Calculated properties

When Lu2SiSe (R-3m, rhombohedral) is calculated with r²SCAN, the bulk modulus is 72 GPa.